GFN1-xTB (tight binding) predicts that hexagonal BN (external pressure of 4.5 GPa) (remark: doubtful) has a reciprocal of the direction-averaged inverse hole effective mass of 1.281 m₀.

DFT-r2SCAN predicts that AsNbO4 in P-1 has a reciprocal of the direction-averaged inverse hole effective mass of 1.985 m₀.

PBE+D3(BJ) gives GaAl2B3N6 in Cm (+1.5% uniaxial strain along [010]) (remark: doubtful) a reciprocal of the direction-averaged inverse hole effective mass of 0.816 m₀.

DFT-PBE predicts that ORb2 in R-3m (remark: doubtful: the gap is so narrow that the bands may be inverted) has a reciprocal of the direction-averaged inverse hole effective mass of 4.831 m₀.

DFT-r2SCAN gives Ba2LaNbO6 in C2/m (-2.4% equibiaxial strain in (001)) a reciprocal of the direction-averaged inverse hole effective mass of 2.472 m₀, an elastic strain energy of 10.47 meV per atom and an avg. in-plane stress (+ = tension) of -4.407 GPa.

DFT-PBEsol gives C2K2Pd in P-3m1 (biaxially strained by -2.25% in the (10-10) plane, cell otherwise fixed) (remark: doubtful) a reciprocal of the direction-averaged inverse hole effective mass of 0.648 m₀.

r²SCAN+D3(BJ) gives HfS6Sn2 in P-3m1 (-3% equibiaxial strain in (0001)) a reciprocal of the direction-averaged inverse hole effective mass of 0.388 m₀, an elastic strain energy of 23.86 meV per atom and an avg. in-plane stress (+ = tension) of -5.810 GPa.

DFT (LDA) predicts that KYTi2O6 in P4/mmm has a reciprocal of the direction-averaged inverse hole effective mass of 1.378 m₀.

PBEsol+D3(BJ) predicts that Ge2Hg3MgSe8 in C2 (+0.8% equibiaxial strain in (001)) has a reciprocal of the direction-averaged inverse hole effective mass of 0.130 m₀, an elastic strain energy of 0.931 meV per atom and an avg. in-plane stress (+ = tension) of 0.702 GPa.

DFT-PBE predicts that Ge3N8Si3 in Pm (+3% [100] uniaxial strain) (remark: doubtful) has a reciprocal of the direction-averaged inverse hole effective mass of 1.737 m₀ and an elastic strain energy of 7.799 meV per atom.

DFT-PBE predicts that GeSc2SeTe3 in Imm2 (at 0.5 GPa) (remark: doubtful: the gap is so narrow that the bands may be inverted) has a reciprocal of the direction-averaged inverse hole effective mass of 0.423 m₀.

rev-vdW-DF2 predicts that Ge4SSe3 in Pm has a reciprocal of the direction-averaged inverse hole effective mass of 0.468 m₀.